Computed values

Crystal, Case, Theory, Remark, ΔE_seg of the lowest-energy segregation site vs. the most stable bulk Ir site (negative = favourable) [eV]
S in fcc Ir (at the Σ3 (111)[1-10] coherent twin STGB), solute coverage of 1.3 nm⁻², RPBE, the same calculation in r2SCAN missed its lab check, -0.19